Simulation summary

formula & space group & theory & remark & formation enthalpy [eV/atom] \\
\hline
rhombohedral NbCo$_{3}$NiAg & R3m, #160 & PET-OMat-S (machine-learned potential) & - & -0.01 \\
PtSbSe & P3m1 & r2SCAN+SOC & doubtful: it includes the strain energy of another functional's geometry & -0.37 \\
SrCaCu2P2 & P-3m1 & HSE06 & doubtful: it includes the strain energy of another functional's geometry & -0.95 \\
rhombohedral Co$_{3}$Pt$_{3}$Ni & R3m, #160 & r²SCAN & - & -0.02 \\
tetragonal Ti$_{4}$CSb$_{2}$ & I4/mmm, #139 & PBEsol & - & -0.65 \\
CsLi5Bi2 & P3m1 & PBEsol+SOC & doubtful: it includes the strain energy of another functional's geometry & -0.46 \\
monoclinic Hf$_{2}$Zr$_{3}$S$_{7}$Se$_{3}$ & Cm, #8 & r2SCAN+rVV10 & - & -1.78 \\
monoclinic V$_{2}$MoSe$_{6}$ & C2/m, #12 & r2SCAN+D3(BJ) & - & -0.72 \\
orthorhombic BaAg$_{2}$VSe$_{4}$ & I222, #23 & SevenNet-l3i5 (machine-learned potential) & - & -0.80 \\
trigonal InGaSeTe & P3m1, #156 & r2SCAN+D3(BJ)-ATM & - & -0.47 \\
rhombohedral BaZn$_{2}$Al & R3m, #160 & HSE06 & doubtful: it includes the strain energy of another functional's geometry & -0.18 \\
tetragonal Ti$_{3}$InAl$_{2}$ & P4/mmm, #123 & rev-vdW-DF2 & doubtful: it includes the strain energy of another functional's geometry & -0.33 \\